underdense amorphous InGaZnO₄ of density 5.24 g/cm³, In atom (bonded to 5 O at 2.08 to 2.30 Å), defect-free, quenched sample 5 by LAK on r²SCAN geometries (remark: such values missed their lab check, which had only other elements; a learned potential made the glass) => indium-115 quadrupolar coupling C_Q -192 MHz